First-principles data

Compound	Space group	System	Functional	Remark	Average volume per atom [A^3/atom]
Ga2LaPt2	P4/nmm	-	HSEsol	-	18.9
O8Si3Sn	Immm	-2.25% [100] uniaxial strain	rigid-ion Morse (force field)	-	9.2
Al3Co3Cu	R3m	-1.5% [0001] uniaxial strain	r2SCAN meta-GGA	doubtful	12.4
lutetium chloride (LuCl3)	P63/m	-	HSE06+D3	doubtful: it relaxed to a cell whose proportions differ from the given one's by over 8%	27.5